DFT results

With ωB97M-V//ωB97X-D3(BJ), we obtain for Br⁺ fragment ion production via e⁻ + CoBr(CO) → Co(CO) + Br⁺ + 2e⁻ in the gas phase (remark: not checked against measurements; spin-contaminated) a thermochemical threshold energy at 0 K of 15.80 eV.
Calculations on the gas-phase dissociative ionization e⁻ + BMe3(PH3) → BMe2(PH3) + CH3⁺ + 2 e⁻ with CCSD(T)//ωB97X-D3(BJ) (remark: not checked against measurements) yield a thermochemical threshold energy at 0 K of 13.39 eV.
With B2GP-PLYP-D3(BJ)//ωB97X-D3(BJ), we obtain for the polar dissociation of an isolated AsFBr₂ molecule to AsFBr⁺ and Br⁻ by electron impact (remark: not checked against measurements) a thermochemical threshold energy at 0 K of 8.07 eV.
Calculations on dissociative electron capture by gaseous MoOF₄ to give MoF₄⁻ and atomic oxygen with B2GP-PLYP-D3(BJ)//ωB97X-D3(BJ) (remark: not checked against measurements) yield a thermochemical threshold energy at 0 K of 3.73 eV.
With CCSD(T)//ωB97X-D3(BJ), we obtain for the gas-phase ion-pair formation e⁻ + BH2(OtBu) → BH(OtBu)⁺ + H⁻ + e⁻ (remark: not checked against measurements) a thermochemical threshold energy at 0 K of 9.45 eV.
Calculations on formation of the SH⁺ fragment ion via e⁻ + Ti(SH) → Ti + SH⁺ + 2e⁻ in the gas phase with CCSD(T)//ωB97X-D3(BJ) (remark: not checked against measurements; a ground state's spin is unsure) yield a thermochemical threshold energy at 0 K of 13.34 eV.
Calculations on Cl⁺ fragment ion production via e⁻ + AsClBr → AsBr + Cl⁺ + 2e⁻ in the gas phase with B2GP-PLYP-D3(BJ)//ωB97X-D3(BJ) (remark: not checked against measurements) yield a thermochemical threshold energy at 0 K of 15.96 eV.
With B2GP-PLYP-D3(BJ)//ωB97X-D3(BJ), we obtain for the gas-phase dissociative electron attachment e⁻ + GaMe2(GeH3) → GaMe2 + GeH3⁻ (remark: not checked against measurements) a thermochemical threshold energy at 0 K of 1.42 eV.
Calculations on the gas-phase dissociative ionization e⁻ + SiH3(OMe) → SiH2(OMe)⁺ + H + 2 e⁻ with CCSD(T)//ωB97X-D3(BJ) (remark: not checked against measurements) yield a thermochemical threshold energy at 0 K of 10.92 eV.
With ωB97M-V//ωB97X-D3(BJ), we obtain for the gas-phase dissociative ionization e⁻ + InCl2(OtBu) → InCl(OtBu) + Cl⁺ + 2 e⁻ (remark: not checked against measurements) a thermochemical threshold energy at 0 K of 16.75 eV.
Calculations on the gas-phase ion-pair formation e⁻ + Ti(NEtMe)4 → Ti(NEtMe)3⁺ (rearranged) + NEtMe⁻ + e⁻ with PBE0-D3(BJ)//ωB97X-D3(BJ) (remark: not checked against measurements) yield a thermochemical threshold energy at 0 K of 7.97 eV.
With r²SCAN-D4//ωB97X-D3(BJ), we obtain for the gas-phase dissociative electron attachment e⁻ + InH2(NMe3) → InH(NMe3)⁻ (as loosely held pieces) + H (remark: not checked against measurements) a thermochemical threshold energy at 0 K of 1.74 eV.